DFT results

Formula & Symmetry & Theory & Remark & Mixing energy relative to Ba$_{3}$Sc$_{2}$ZrO$_{9}$ and Ba$_{3}$Sc$_{2}$ZrS$_{9}$ in the P-3m1 structure [meV per atom] \\
\hline
Ba$_{3}$Sc$_{2}$ZrS$_{7}$O$_{2}$ & No. 12 & HSE06 & doubtful: the cell and its end members may not have kept one structure & -78.79 \\